[r²SCAN, intrinsic part, bands filled at 300 K] monoclinic LiMgAg4 (C2/m) (remark: two meshes differ by 29): spin Hall conductivity in r2SCAN with the spin along its own flow = 32 ħ/e S/cm
[r²SCAN+U] monoclinic CuNbO3 (C2/m), (111)-oriented surface (remark: perhaps lowered by a distortion): surface energy = 0.63 J/m2
[r²SCAN] orthorhombic EuBr2 (europium(II) bromide) (Pnnm): shear modulus = 8 GPa, Young's modulus = 21 GPa
[r²SCAN+rVV10] cubic Ba2AuBi (Fm-3m), (331)-oriented surface: surface energy = 0.60 J/m2
[an optimally tuned hybrid] Sm3CuGeS7 (P63) (remark: 4f levels left out): calculated band gap = 2.97 eV; vs lab value: band gap 2.29 eV (hexagonal, approximate)
[HSE06 with spin-orbit coupling where it matters, at 300 K] rhombohedral ZnInAsSe (R3m): density-of-states mass of the holes in HSE06 = 0.35 mₑ
[r²SCAN] cubic TiFeCoAl (F-43m), (100)-oriented surface, spin-paired calculation (remark: may be polar): surface energy = 3.42 J/m2
[r²SCAN] Ca11Cd4In9 (Cmmm): density = 4.81 g/cm³, energy above competing phases = 43 meV/atom, cohesive energy = 2.53 eV/atom, states at Fermi level = 0.43 per eV per atom
[r²SCAN] orthorhombic Fe3Zn (Cmmm): shear modulus = 67 GPa, Young's modulus = 177 GPa
[a photodiode's simulation (drift-diffusion, with HSE06's gap and AMSET on r²SCAN's bands)] monazite-type calcium sulfate (P2_1/c) (remark: for evenly absorbed light, since the calculation absorbs none): photodiode bandwidth = 0.39 GHz, saturation current density = 195.6 A/cm²
[r²SCAN] Ti5Ga3O (P63/mcm), (21-32) surface: work function = 3.79 eV
[r²SCAN] Li2Tl2GeTe4 (Ibam), (010) surface: surface energy = 0.12 J/m2
[HSE] cubic Mg6TiO8 (Fm-3m): calculated band gap = 5.55 eV
[HSEsol] rhombohedral Ba2AsCl (R-3m): calculated band gap = 1.68 eV
[r²SCAN] tetragonal W4Mo5 (I4/mmm): energy of formation = 0.00 eV/atom
[Boltzmann equation in r²SCAN] tetragonal Ga2SiTe (I-42d): share of the lattice thermal conductivity that is tunnelling between modes at 300 K by the Boltzmann equation in r2SCAN = 0.88 %, ratio of the best direction's lattice thermal conductivity to the worst's at 300 K by the Boltzmann equation in r2SCAN = 1.12, lattice thermal conductivity in its worst direction at 300 K by the Boltzmann equation in r2SCAN = 10.89 W/(m K), mean width of the phonons, as a share of their frequency, at 300 K by the Boltzmann equation in r2SCAN = 0.58 %, mean lattice thermal conductivity in r2SCAN at 300 K = 11.8 W/(m K)
[r²SCAN+rVV10] monoclinic Zn3Se2S (Cc), (13-3)-oriented surface: surface energy = 0.60 J/m2
[r²SCAN with the gap of HSE06, with independent particles] K2NiF4-type potassium tetrafluorocobaltate(II) (I4/mmm): film's extinction coefficient k at 248 nm = 0.00, film's refractive index n at 248 nm = 1.47
[r²SCAN] Hf8RuTe6 (Pmmn): energy of formation = -0.75 eV/atom
[r²SCAN] trigonal Sr3Ga3TaSi2O14 (STGS) (P321): lattice thermal conductivity along a at 300 K by the Boltzmann equation in r2SCAN = 1.41 W/(m K), lattice thermal conductivity along b at 300 K by the Boltzmann equation in r2SCAN = 1.41 W/(m K), lattice thermal conductivity along c at 300 K by the Boltzmann equation in r2SCAN = 2.31 W/(m K), free path beyond which half of the heat is carried at 300 K by the Boltzmann equation in r2SCAN = 11.3 nm, mean lattice thermal conductivity with one isotope of each element at 300 K by the Boltzmann equation in r2SCAN = 1.72 W/(m K), share of the heat-carrying phonons' scattering that is by four-phonon collisions at 300 K by the Boltzmann equation in r2SCAN = 15.0 %
[r²SCAN] CaMg2F6 (P-31m): net moment = 0.00 μB/atom
[r²SCAN] orthorhombic Sc3ZrN4 (Cmmm): energy of formation = -2.17 eV/atom
[HSE] tetragonal BaCdSbF (P4/nmm): calculated least direct gap = 0.87 eV
[r²SCAN] orthorhombic CsNbWO6 (Ima2): energy of formation = -2.65 eV/atom
[Boltzmann equation in r²SCAN+rVV10] MgO (F-43m): ratio of the best direction's lattice thermal conductivity to the worst's at 300 K by the Boltzmann equation in r2SCAN = 1.00, lattice thermal conductivity in its worst direction at 300 K by the Boltzmann equation in r2SCAN = 128.82 W/(m K), mean width of the phonons, as a share of their frequency, in r2SCAN with dispersion forces at 300 K = 0.4 %, mean lattice thermal conductivity at 300 K by the Boltzmann equation in r2SCAN = 128.82 W/(m K); vs lab value: MgO (Fm-3m): thermal conductivity 36 W/(m K) (filler material)
[a photodiode's simulation (drift-diffusion, with HSE06's gap and AMSET on r²SCAN's bands)] orthorhombic BiSbS3 (Pnma): photodiode bandwidth = 5.55 GHz, bandwidth-efficiency product = 5.55 GHz, saturation current density = 5048.2 A/cm²
[PBEsol, with independent particles] tetragonal Ca2Co4Ge3P (P4mm), gap: HSE06, wavelength: 365, period: 100, width: 30, height: 150: film's refractive index n at 365 nm = 2.16, film's extinction coefficient k at 365 nm = 2.46
[Boltzmann equation in r²SCAN] monoclinic Sr2GaGeP (P2_1/m): share of the lattice thermal conductivity that is tunnelling between modes at 300 K by the Boltzmann equation in r2SCAN = 4.33 %, ratio of the best direction's lattice thermal conductivity to the worst's at 300 K by the Boltzmann equation in r2SCAN = 3.20, lattice thermal conductivity in its worst direction at 300 K by the Boltzmann equation in r2SCAN = 1.33 W/(m K), mean width of the phonons, as a share of their frequency, at 300 K by the Boltzmann equation in r2SCAN = 1.64 %, mean lattice thermal conductivity at 300 K by the Boltzmann equation in r2SCAN = 2.36 W/(m K)
[HSE] SrHfGeO5 (C2/c): calculated band gap = 5.51 eV
[HSE] orthorhombic BaCuScS3 (Cmcm): energy of formation = -1.84 eV/atom
[r²SCAN] monoclinic BaSr(O2)2 (C2/m): energy of formation = -2.06 eV/atom
[r²SCAN+rVV10] cubic Ge3Te4 (Fd-3m): calculated band gap = 0.00 eV